DFT results

The recoil ejection of SiF from the surface of surface formed when 1.7 F atoms per nm² are added to clean Si(100) with p(2×2) dimer buckling (8.285 eV of recoil energy imparted along the outward normal to the entire SiF moiety, attached via 3 Si–Si bonds with its Si lying 1.51 Å beneath the topmost atom, 1.18 nm² simulation cell, 0 K, single run) was studied in r²SCAN molecular dynamics, where its potential energy change at 99.76 fs equals 6.26 eV and its potential energy change at 122.62 fs equals 6.43 eV. Within r²SCAN+rVV10, the 180° domain wall on the (11-20) plane in wurtzite GaN (armchair polarity-inversion boundary at +5% biaxial strain across the c axis) is found to have a mean Ga bond length in the bulk-like region of a domain of 1.995 angstrom, a mean bond length of Ga at the wall of 1.993 angstrom and a Ga mean bond length (moving domain wall, transition state) of 2.007 angstrom. A C atom (in a molecule with no bond to the surface; bonded to O and 2 C) of intact adsorbed acetone on α-cristobalite SiO2(101) with 4.9 single silanols per nm² (coverage 0.61 per nm²) was studied in r²SCAN ΔSCF on r²SCAN+rVV10 geometries (remark: its lab check passed, but had no case like this; less sure, as electrons probably drifted into a level that the hole pulls down), where its C 1s core-level binding energy (CLBE, from the surface's pre-adsorption vacuum level, aligned to one measured peak) equals 294.11 eV. an N vacancy near the interface of Si3N4 on the polar faces of GaN (a-Si3N4/GaN(0001) Ga-face, interface 1, 3.4 Å into the a-Si3N4, site bonded to 3 Si) was studied in HSE06 (remark: one site in one model; this method missed its lab check), where its thermodynamic charge-state transition energy (0/-1) measured from the valence band top of amorphous Si3N4 equals 2.70 eV and its separation between the amorphous Si3N4 conduction-band edge and the 0/-1 trap level, EC − Et equals 1.75 eV. Within rev-vdW-DF2, Mo(C6H6)2(ads) on H-precovered Mo(110) with an H areal density of 11.4 × 10^14 cm⁻² (1.75 nm² surface supercell) is found to have a total net Bader charge summed over the adsorbate atoms of -0.55 e, a work-function difference between the surface with and without the adsorbate of -0.90 eV and a wavenumber of the stiffest harmonic adsorbate mode of 3100 cm⁻¹. Within ωB97M-V/C-PCM//B3LYP-D4 with no outer waters and a literature proton hydration energy, the aqueous half-reaction [VOF2(HF)2(H2O)]⁺ + e⁻ ⇌ [VF4(H2O)2] (remark: the same calculation in ωB97M-V/SMD missed its lab check) is found to have an E° vs SHE of 3.25 V. A Zn atom (bonded to 4 O; 3.31 Å from the defect) at interstitial H (charge -1; as H on metal; nearest metals Zn at 1.6 Å, Zn at 1.7 Å, Ga at 3.0 Å, In at 3.1 Å and Zn at 3.1 Å) in amorphous InGaZnO4 of low density (5.24 g/cm³) was studied in r2SCAN (remark: such values missed their lab check; a learned potential made the glass; usually not the lowest form at this charge; includes a lasting rearrangement of the glass), where its zinc-67 quadrupolar coupling C_Q equals -12.0 MHz and its electric field gradient asymmetry parameter equals 0.32. CH2C adsorbed on Rh(111) was studied in r²SCAN+rVV10//rev-vdW-DF2 (remark: the same calculation in rev-vdW-DF2 missed its lab check; the slab's lower magnetic state isn't used), where its ΔEf [CH4(g)/H2(g) reference] equals 1.69 eV. the [Cu(NO3)(OH)(H2O)3] species in an aqueous medium (square pyramidal, doublet, ligand bound by 1 O; ligand, in any protonation state: nitrate) was studied in B3LYP-D4/C-PCM with 12 explicit outer waters, where its mean Cu–O_ligand bond distance equals 2.039 angstrom, its average Cu–O(hydroxide) bond length equals 1.926 angstrom, its average copper–water bond length equals 2.145 angstrom, its count of donated hydrogen bonds to outer-sphere water equals 7 and its no. of H-bonds accepted from outer H₂O equals 6. An O atom (neighbours In at 2.04 Å (which has 6 O), In at 2.14 Å (5 O), In at 2.15 Å (7 O); 3.4 Å from the defect) at an O vacancy (charge 0; the missing O was bonded to 1 In and 2 Ga; nearest metals Ga at 1.4 Å, Ga at 1.6 Å, In at 2.6 Å, In at 3.8 Å and In at 3.9 Å) in amorphous oxide of In and Ga in the atomic ratio 1:1 (1 eV line broadening, absolute energy scale set by the measured peak of ZnO) was studied in r²SCAN with half a core hole (remark: such values missed their lab check; a learned potential made the glass), where its leading-edge position of the O K-edge XAS at σ_abs = 0.25 Mb equals 531.12 eV, its centre of gravity of the oxygen K-edge X-ray absorption spectrum over 528–548 eV equals 538.52 eV, its location of the 1st of 4 maxima in the O K-edge absorption cross-section equals 533.4 eV, its energy of the 2nd of 4 peaks in the O K-edge XANES equals 540.0 eV, its E_peak (O K-edge absorption, peak 3 of 4) equals 543.2 eV and its O K-edge XANES peak energy (peak 4 of 4) equals 546.4 eV. the Σ17 (334)[1-10] symmetric tilt grain boundary in CsCl-type RhAl was studied in RPBE (remark: not checked against measurements; a lower structure may exist), where its separation work equals 2.50 J m⁻². Within B3LYP-D4/C-PCM, the third transition state in the aqueous cleavage of the Si-N bond of Si(NH2)3-N(SiH3)2 (a cluster model of silicon nitride) by water (helped by H2PO4⁻) (3 further explicit waters, etchant at 1 mol/L, associative path; at this point: H transfer) is found to have a distance between the central Si and the leaving N of 1.848 angstrom and an imaginary frequency magnitude of 983 cm⁻¹. the gas-phase dissociative ionization e⁻ + Si(OEt)2 → Si(OEt) + OEt⁺ (rearranged) + 2 e⁻ was studied in B2GP-PLYP-D3(BJ)//ωB97X-D3(BJ) (remark: not checked against measurements), where its thermodynamic energy threshold E_thr at 0 K equals 11.03 eV. the gas-phase dissociation CH2=C=O → CO + CH2 (parent molecule: ketene) was studied in B2GP-PLYP-D3(BJ)//ωB97X-D3(BJ) (remark: not checked against measurements), where its bond dissociation energy D_0 equals 3.38 eV. Within r²SCAN with HSE06 band edges, an interstitial Cl atom (Cl_{i}) in tetragonal lead titanate (μi = μi(pure element) for every species) (remark: a lower state may be missing; the guest may have taken a host atom's site; not checked against measurements) is found to have a defect formation enthalpy with the Fermi energy at midgap of 2.29 eV and a thermodynamically stable charge state at EF = E_VBM + Eg/2 of -1 e. Within HSE06, fluorine substituting for oxygen in amorphous indium gallium oxide with In:Ga = 2:1 (for EF at the conduction band minimum and ½F2 and ½O2 reservoirs, at the oxygen site formerly bound to gallium at 1.87 and 1.92 Å and indium at 2.24 Å) (remark: a learned potential made the glass; not checked against measurements; one site in one model; may include the glass's own relaxation) is found to have an E_form, charge state +1 of -1.46 eV. the reaction MoO(OH)* + H* → MoO* + H2O* on Mo/Si-terminated tetragonal MoSi2(110) was studied in r²SCAN+rVV10//rev-vdW-DF2 (remark: this method puts whole depositions too far uphill), where its surface reaction energy ΔE, each adsorbate in its own cell equals 1.57 eV. Within harmonic transition-state theory on optB88-vdW//rev-vdW-DF2, the reaction Al(CH3CH(CH2)CH3)2(N(CH3)2)* → Al(CH3CH(CH2)CH3)(N(CH3)2)* + CH3CH(CH2)CH3* on Al/Sc-terminated Al3Sc(111) (remark: the same calculation in rev-vdW-DF2 missed its lab check on barriers) is found to have a log10(kf/s⁻¹) at 200 °C of 7.0, a log10(kf/s⁻¹) at 300 °C of 8.1, a log10(kf/s⁻¹) at 400 °C of 8.8, a lg(k_rev/s⁻¹) at 300 °C, site-normalised, unit coverages of 6.6 and a log10 of the reactive sticking coefficient at 300 °C of 0.0. Within r2SCAN, the recoil ejection of Al from the surface of Al(100) without adsorbates (kick 25° from the outward normal at a random open azimuth to the Al atom, which has 8 Al-Al bonds to the surface and is outermost, 1.27 nm² cell at 0 K) is found to have a mean length of its Al-Al bonds to the surface (before the kick) of 2.83 Å, a QTAIM charge of the kicked Al atom prior to the kick of 0.03 e and a mean Bader charge ⟨q_Al⟩ of its bonding partners before the recoil of 0.00 e. Within PBE0-D3(BJ)//ωB97X-D3(BJ), the gas-phase bond fission of SnH2Br2 yielding SnHBr2 + H (remark: not checked against measurements) is found to have a bond dissociation energy D_0 of 2.84 eV. H2 adsorbed on a full inhibitor layer of acetic acid (bound by AcOH → C2H3O2* + ½ H2; 7.4 per nm²) on clean (110) facet of W (1.48 nm² surface unit cell) was studied in transition-state theory on rev-vdW-DF2//r²SCAN+rVV10 (remark: r2SCAN+rVV10 missed its lab check on layers' densities and losses), where its common logarithm of k_des in s⁻¹ for the molecularly adsorbed species leaving intact at 150 °C equals 12.7, its common logarithm of k_des in s⁻¹ for the molecularly adsorbed species leaving intact at 250 °C equals 12.6, its common logarithm of k_des in s⁻¹ for the molecularly adsorbed species leaving intact at 350 °C equals 12.5 and its common logarithm of k_des in s⁻¹ for the molecularly adsorbed species leaving intact at 450 °C equals 12.4. The reaction O-H* + SiCl4 → O-SiCl3* + HCl (first ligand exchange) on hydroxylated monoclinic HfO2(-111), with 2.3 terminal OH and 2.3 bridging OH per nm² (1.31 nm² cell) was studied in r²SCAN+rVV10 (remark: this method missed its lab check on barriers; a higher saddle may lie on the way; no saddle was found), where its activation energy from the start of the reaction path equals 1.51 eV. polar orthorhombic (Pca21) ZrO2 with Mg on 3.12% of the cation sites and compensating vacancies on 1.56% of the O sites ((001) epitaxial film, -2% biaxial strain, alloy modeled by one Zr31MgO63 SQS) was studied in LDA (remark: not checked against measurements), where its direction-averaged clamped-strain static permittivity equals 23.7, its out-of-plane static dielectric constant at fixed strain equals 27.1, its ε∞ (mean) equals 5.42, its clamped static relative permittivity along a (long axis) equals 19.8, its static relative permittivity εr along the b axis at constant strain equals 24.3 and its static dielectric tensor component ε33 at fixed strain, with 3 along the polar axis c equals 27.1. Within RPBE//r²SCAN+rVV10, the etch step (*N)3Si(NH2) + HF(g) + HF(g) → (*N)2SiF(NH2) + *NH + HF(g) (HF breaking the Si-N back bond, with a second HF as the proton's relay) on β-Si3N4(10-10) with surface group densities of 4.5 nm⁻² for NH2 and 4.5 nm⁻² for NH (1.32 nm² supercell) (remark: r2SCAN+rVV10 missed its lab check on barriers; a higher saddle may lie on the way; a lower adsorbed state, with the proton already passed, may exist; a lower path may exist; a proton is already shared or passed in the adsorbed state; the saddle covers only a later part of the step) is found to have an E(TS) − E(adsorbed reactants) of 1.98 eV. Within r²SCAN on rescaled PBEsol geometries, a freestanding (111) thin film (t = 1.13 nm) of platinum (Pt) (Fm-3m) (number of atomic layers: 5, T: 300 K, transport axis: [1-21]) (remark: not checked against measurements) is found to have a width-normalised ballistic conductance for a chemical potential shift of -0.2 eV of 25.6 G₀/nm, a width-normalised ballistic conductance for a chemical potential shift of -0.1 eV of 27.2 G₀/nm, a width-normalised ballistic conductance for a chemical potential shift of +0.1 eV of 21.7 G₀/nm and a width-normalised ballistic conductance for a chemical potential shift of +0.2 eV of 18.6 G₀/nm. interstitial O in a non-crystalline In-Ga-Zn mixed oxide (In:Ga:Zn = 3:2:1 by moles of metal) (site with a peroxo group for q = 0, binding Ga (1.86 Å) and In (2.18 Å) through one O, Ga (2.16 Å) and In (2.17 Å) through the other) was studied in DD-PBE0 (remark: a learned potential made the glass; not checked against measurements, and a related check on crystals missed; a single hole may be bound too weakly; one site in one model; includes a lasting rearrangement of the glass), where its (0/−) CTL below the CBM equals 0.54 eV, its (−/2−) CTL below the CBM equals 1.34 eV, its (0/−) CTL above the VBM equals 2.71 eV and its (−/2−) CTL above the VBM equals 1.90 eV. Within PBEsol on HSE06 geometries, Ti on Zr's site in monoclinic ZrO2 (P21/c) (charge +2, spin 1, about C1 symmetry, nucleus: O with 3 Zr at 2.06 to 2.14 Å, 4.99 Å from the atom with the most spin) (remark: a lower, rearranged state exists) is found to have an a_iso(¹⁷O) of -2.47 MHz, an electron–nuclear dipolar coupling constant T for ¹⁷O (A∥ = A_iso + 2T) of -5.62 MHz and a net spin within the atom's Voronoi cell of 0.072 electrons. Within HISS, vacant O site near the boundary between non-crystalline SiO2 and non-crystalline InGaZnO4 (model 2) (1.2 Å into the a-InGaZnO4 from interface 1) (remark: one site in one model; the glass itself may hold the carrier; the defect moves or rebonds away from this site; a nearby site is lower; a lower structure may be missing; the same calculation in HSE06 missed its lab check) is found to have a thermodynamic charge-state transition energy (+2/0) measured from the valence band top of amorphous InGaZnO4 of 3.53 eV. Ta at the coincidence boundary between Mo (110) and TiN (001) (solute substitution for Mo at a distance of 3.2 Å from the interface plane, one solute per 0.84 nm², 12:10 surface-cell coincidence, 26.2° rotation, strain on TiN -1.9% and -4.1%) was studied in r2SCAN (remark: not checked against measurements; an idealized interface, with no sites tried inside the TiN), where its solute binding energy relative to a substitutional site in bulk Mo, negative if bound equals 0.09 eV. a complex of one Hf-site Y dopant and one O vacancy at the (011)-oriented head-to-tail 90° domain wall of polar orthorhombic HfO2 (Pca21) (a twin that exchanges b and c, by the operation (a,c,b), charge +1, defect at (0, 0, 0) and (0.25, -0.25, -0.25) of the non-polar parent's cell, 3-fold O site, one defect per 74 Å² of wall, wall moving with oxygen staying in its cation tetrahedron) was studied in LDA on r²SCAN+rVV10 geometries (remark: not checked against measurements; the periodic cell distorts the wall's potential step; the wall slides freely from some places; only estimated from the clean wall's barrier; uncorrected for its images' field, which can attract the wall), where its ΔE_barrier for the DW to pass the defect, overall, easier direction equals 0.814 eV and its overall DW propagation barrier across the defect site (harder direction) equals 0.814 eV. Within RPBE//rev-vdW-DF2, the reaction SiCl* → Cl* + Si* on Si-terminated C54-TiSi2(111) is found to have an activation barrier relative to the adsorbed reactant of 0.50 eV. the junction with 4 atomic layers of bcc Mo(110) sandwiched between two bcc W(110) electrodes (bottom → top, ε_max = 0.4%, close-packed rows ∥) was studied in LAK + Landauer transport (remark: the same calculation in r2SCAN missed its lab check on sharp joins of pure metals; an idealized interface), where its specific resistance equals 0.210 fΩ m², its mean electron reflection probability equals 12.8 % and its area-normalized Landauer conductance equals 0.6121 ×10¹⁵ S/m².